DFT results

We ran HSE06 ΔSCF on r2SCAN+rVV10 geometries on a C atom (bonded to H and 2 C) of gaseous 2,4-dimethyl-1,3-pentadiene (Hdmpd) (free molecule) and found that its C 1s binding energy (referenced to the vacuum level, calibrated to one measured line) is 289.83 eV and its C 1s BE shift from C with 4 bonded H neighbors in CH4 vapor is -1.01 eV.
When Zr in place of one Co atom 0.7 Å below the Si-terminated CoSi2(111) surface is calculated with BEEF-vdW on rescaled rev-vdW-DF2 geometries (remark: the same calculation in rev-vdW-DF2 missed its lab check on pure metals; the thin clean slab is slightly more stable with its upper planes slid), the Zr_Co defect formation energy (μ_Zr from solid Zr, μ_Co from ferromagnetic bulk Co) is 0.65 eV.
We ran ωB97M-V/C-PCM//B3LYP-D4 on aqueous Ge-H scission on germanium (GeH(GeH3)2-H cluster) with F⁻ as the etching species (no further explicit waters, etchant at 1 mol/L, direct path with no adduct) (remark: this method missed its lab check; no saddle was found, so a constrained structure stands in for it; in ωB97M-V/SMD it lies below a neighboring minimum, so is no barrier from that side; with so few waters the separated reactants lie too high, so the etchant seems too reactive) and found that its Gibbs energy of activation Δ‡G at 25 °C referenced to the separated reactants (Ge–F bond making, Ge–H bond breaking) is 107.0 kJ/mol.
We ran r2SCAN + SOC on rock-salt TiC in Fm-3m (remark: not checked against measurements) and found that its product of bulk resistivity and electron mean free path, ρ₀λ, for constant mean free path is 23.3 ×10⁻¹⁶ Ω m².
When an F atom (bonded to B, and to Al of the surface) of intact adsorbed BF3 on pristine RuAl(110) (θ = 1.00 nm⁻²) is calculated with r2SCAN on r2SCAN+rVV10 geometries, the ground-state QTAIM charge of F is -0.91 e, the Bader charge of F with the core hole (hole charge included) is -0.12 e and the extra electrons in the adsorbate's Bader volumes with the core hole relative to the ground state (overestimate of charge transfer) is 0.52.
We ran r2SCAN+rVV10 on Si2H6 on an amorphous Al2O3 film surface with [OH] = 7.2 nm⁻² (molecularly adsorbed at 0.90 per nm²) (remark: one small patch, and a learned potential made the glass; the surface is metastable, as it has a lower form) and found that its surface deformation energy is 0.03 eV, its E_def(adsorbate) is 0.06 eV, its interaction energy between the deformed adsorbate and the deformed surface is -0.72 eV and its non-local van der Waals contribution to the adsorption energy is -0.29 eV.
When Ag_2 cluster on the clean distorted cubic TaN(100) surface (lowest-energy isomer identified, without surface reaction) is calculated with RPBE (remark: the same calculation in r2SCAN+rVV10 missed its lab check; a soft, vacancy-free slab, unlike the real crystal), the cluster binding energy per atom vs. separated adatoms on the surface (positive = bound) is 0.10 eV, the detachment energy of one atom to an isolated adatom is 0.20 eV, the formation energy per atom relative to the bulk metal is 0.60 eV and the per-atom atomisation energy of the adsorbed cluster into gas-phase atoms, leaving the clean slab is 1.42 eV.
We ran DFT (r2SCAN) on an O atom (bonded to 3 In; 2.70 Å from the defect) (the higher in coupling of 2 such) at an O vacancy (charge 0; the missing O was bonded to 3 In; nearest metals In at 1.8 Å, In at 2.3 Å, In at 2.3 Å, In at 3.1 Å and In at 3.6 Å) in amorphous oxide with a metal composition of In:Ga:Zn = 10:1:1 (remark: such values missed their lab check; a learned potential made the glass; it may ionize in a larger cell) and found that its ¹⁷O C_Q is 6.03 MHz and its electric-field-gradient (EFG) asymmetry η is 0.50.
We ran HISS on O at an interstitial site in amorphous In-Zn oxide (In:Zn = 1:3 at. ratio) (at a site where it rests at charge 0 as a peroxide ion, with O bonded to Zn at 2.08 Å, In at 2.27 Å, and O bonded to Zn at 2.02 Å, Zn at 2.02 Å, Zn at 2.05 Å) (remark: a learned potential made the glass; not checked against measurements, and a related check on crystals missed; one site in one model; includes a lasting rearrangement of the glass) and found that its (0/2−) transition level below the conduction band is 0.98 eV and its (0/2−) transition level above the valence band is 1.83 eV.
We ran r2SCAN-D4/SMD//B3LYP-D4 on the aqueous cleavage of the Ge-Si bond of GeF3-SiH3 (a cluster model of SiGe) by HF2⁻ (3 further explicit waters, etchant at 1 mol/L, associative path) (remark: this method missed its lab check) and found that its ΔG_RC relative to isolated reactants (T = 25 °C) is 23.7 kJ/mol, its Gibbs energy change from the separated reactants to the first intermediate (adduct) at 25 °C is -16.7 kJ/mol, its G(TS2) − G(separated reactants) for the Ge–F bond-forming and H-transfer step at 25 °C is -9.8 kJ/mol, its Gibbs free energy of the second intermediate (adduct) relative to the separated reactants at 25 °C is -15.0 kJ/mol, its Gibbs free energy of TS3 (Ge-Si bond cleavage and H transfer) relative to the separated reactants at 25 °C is 99.1 kJ/mol and its Gibbs free energy change from the separated reactants to the product complex at 25 °C is -59.2 kJ/mol.
We ran r2SCAN with semicore states on a Zn atom (bonded to 3 O at 1.86 to 1.96 Å) in a-InGaZnO4 (low density, 4.75 g/cc) (defect-free quenched configuration #4) (remark: such values missed their lab check; a learned potential made the glass) and found that its C_Q(⁶⁷Zn) is 51.6 MHz.
We ran PBE0-D3(BJ)/SMD//B3LYP-D4 on the aqueous cleavage of the Ge-H bond of Ge(OH)3-H by F⁻ (3 further explicit waters, etchant at 1 mol/L, an alternative to the lowest path found, associative path) (remark: this method missed its lab check; ωB97M-V's barriers for Ge and SiGe are far above those from measured etch rates) and found that its Gibbs energy of activation at 25 °C taken as the largest increase from the reactants or any preceding minimum is 148.6 kJ/mol.
When an N atom (bonded to 2 C and Ti; one of 2 alike) of intact adsorbed Ti(NMe2)4 on pristine NiAl(110) (θ = 1.08 nm⁻²) is calculated with r2SCAN ΔSCF on r2SCAN+rVV10 geometries (remark: not checked against measurements; the hole is probably overscreened in this small cell), the Fermi-referenced N 1s BE plus the adsorbate-free surface's work function, minus the 1s BE of nitrogen bonded to 2 C and Ti in gas-phase TDMAT is 0.21 eV and the final-state (screening) part of the N 1s shift (relative to N bonded to 2 C and Ti in gaseous Ti(NMe2)4, after adding the adsorbate-free surface's work function) is -1.88 eV.
We ran DFT (r2SCAN) on an In atom (bonded to 5 O at 2.05 to 2.21 Å) in amorphous In-Ga-Zn oxide (In:Ga:Zn = 2:1:3) (defect-free, quenched sample 1) (remark: such values missed their lab check, which had only other elements; a learned potential made the glass; the sign means little, as η is near 1) and found that its ¹¹⁵In quadrupolar coupling constant C_Q is 278 MHz and its electric-field-gradient (EFG) asymmetry η is 0.99.
When the third intermediate in the aqueous cleavage of the Si-N bond of Si(NH2)2F-NHSiH3 (a cluster model of silicon nitride) by HF with acetic acid (3 further explicit waters, etchant at 1 mol/L, its parts already together, associative path; at this point: adduct) is calculated with ωB97M-V/SMD//B3LYP-D4, the WBI of the Si–N bond to the leaving group is 0.67, the IAO-derived charge of the silicon center is 1.85 e, the q_IAO(leaving N) is -1.20 e and the Si-O WBO (newly formed bond) is 0.44.
We ran r2SCAN+rVV10//rev-vdW-DF2 on the conversion of adsorbed CH3CH(CH3)NC(CH3)NC(CH2)CH3 and adsorbed oxygen into adsorbed CH3CH(CH2)NC(CH3)NC(CH2)CH3 and adsorbed OH on Cu(111) (remark: not checked against measurements) and found that its energy of reaction with all species adsorbed separately is 0.04 eV.
We ran ωB97M-V/SMD//B3LYP-D4 on H3PO4-induced Si–O bond rupture in the HSQ model compound SiH2(OSiH3)–OSiH3 in aqueous media (1 M etchant, 3 more waters treated explicitly, associative channel) (remark: this method missed its lab check) and found that its product complex (PC) electronic energy relative to infinitely separated reactants is -29.3 kJ/mol.
We ran r2SCAN+rVV10//rev-vdW-DF2 on the reaction Ti(N(CH3)2)2* → Ti(N(CH3)2)* + N(CH3)2* on Si-terminated C54-TiSi2(111) (remark: the same calculation in rev-vdW-DF2 missed its lab check) and found that its reaction barrier measured from the adsorbed reactant is 0.23 eV.
We ran harmonic transition-state theory on RPBE//rev-vdW-DF2 on CHOH* dissociation to COH* + H* on the IrAl(110) surface exposing both Al and Ir and found that its 200 °C forward rate constant, log10(k/s⁻¹) is 2.9, its 300 °C forward rate constant, log10(k/s⁻¹) is 4.7, its 400 °C forward rate constant, log10(k/s⁻¹) is 5.9 and its log10 of the reverse rate constant in s⁻¹ at 300 °C, per site at unit coverages is 1.3.
We ran DFT (PBEsol) on Al2 cluster adsorbed on graphene (lowest-energy isomer identified, without surface reaction) (remark: the same calculation in r2SCAN+rVV10 missed its lab check) and found that its cluster binding energy per atom vs. separated adatoms on the surface (positive = bound) is 0.03 eV, its detachment energy of one atom to an isolated adatom is 0.07 eV, its formation energy per atom relative to the bulk metal is 2.51 eV and its per-atom atomisation energy of the adsorbed cluster into gas-phase atoms, leaving the clean slab is 1.30 eV.
We ran RPBE on rescaled r2SCAN geometries on H interstitial migration in AlCTa2 in No. 194 (remark: not checked against measurements) and found that its activation energy for migration in the (001) plane neglecting zero-point energy is 0.43 eV and its ZPE-corrected (001) in-plane migration barrier (ZPE from r2SCAN) is 0.44 eV.
When the aqueous oxidation of the Si-H bond of SiH2(GeH3)-H (a cluster model of SiGe) by HO2⁻ (3 further explicit waters, etchant at 1 mol/L, multistep oxidation) is calculated with r2SCAN-D4/SMD//B3LYP-D4 (remark: this method missed its lab check), the Gibbs energy of activation at 25 °C taken as the largest increase from the reactants or any preceding minimum is 37.8 kJ/mol and the log10 k (Eyring, per bond, k in s⁻¹, 25 °C, 1 M etchant) is 6.2.
When the gas-phase reaction WOF4(AsH3) → WOF4 + AsH3 is calculated with CCSD(T)//PBE0-D3(BJ), the BDE_298 is 36.0 kJ/mol.
When a full inhibitor layer of methoxytrimethylsilane (bound by SiMe3(OMe) + H* → SiC3H9* + CH4O) on amorphous SiO2 with 4.1 OH per nm² (1.45 nm² cell, 2.8 molecules per nm²) is calculated with r2SCAN+rVV10 (remark: one patch of a glass that a learned potential made; the slab has a lower form; this layer may not form), the ⟨d(Si–O)⟩ for bonds to the surface is 1.67 Å, the average total Bader charge of the largest chemisorbed fragment of a molecule is 0.87 e and the change in the surface-normal dipole moment per cell compared with the uninhibited surface, positive if its positive end is on the vacuum side is 0.54 e Å.